compound; symmetry; case; theory; ionization energy [eV]
Sc7BCl12; R3; (10-10) surface, ending in Cl over Cl, Cl, Sc (out of ScCl), Cl, Sc, Cl, ScCl and ScB, from the bulk band edges; hybrid DFT (HSE06); 4.35
(100) monoclinic K4B10O15(OH)4 surface; C2/c; outermost layer H, subsurface a half layer of O, B, K, a half layer of O, O and O, from the bulk band edges; DFT (r2SCAN); 5.63
BeP2; C2/c; (11-1) surface, ending in Be3P3 over BeP5, from the bulk band edges; hybrid DFT (HSE06); 5.40
(10-10) trigonal SrNbVO6 surface; P3; outermost layer a half layer of SrO2, subsurface V, from the bulk band edges; DFT (r2SCAN); 6.99
(001) tetragonal Ag2CdGeS4 surface; I-42m; outermost layer a half layer of Ag, subsurface 2 S, from the bulk band edges; DFT (r2SCAN); 5.31
(110) orthorhombic GeSb2Te4 surface; Pbam; outermost layer Sb, subsurface 2 Te, from the bulk band edges; hybrid DFT (HSE06); 4.47
BaCaCrF7; P2/c; (111) surface, ending in F (out of 3 F) over 4 F, 2 F (out of 3 F) and CrF, from the bulk band edges; hybrid DFT (HSE06); 8.58
(-113) triclinic Ba4ZrN4 surface; P-1; outermost layer BaN, subsurface Ba2ZrN2, BaN and BaN, from the bulk band edges; DFT (r2SCAN); 2.00